Computed values

PBEsol predicts that FeCoB2 (space group Pmn2_1, orthorhombic) (-1.5% uniaxial strain along [010]) has a d_max from Fe to its first coordination shell of 2.129 angstrom and an avg. transverse strain εT of 0.506 %.